Computed values

## Mg4Te3Se (P-43m)
r²SCAN+D3(BJ) results
remark: doubtful: it includes the strain energy of another functional's geometry
enthalpy of mixing ΔH_mix from the F-43m end members MgTe and MgSe: 13.73 meV atom⁻¹

## tetragonal ordered MgTe0.5Se0.5 (P-4m2)
MACE-MPA-0 (machine-learned potential) results
enthalpy of mixing ΔH_mix from the F-43m end members MgTe and MgSe: 16.98 meV atom⁻¹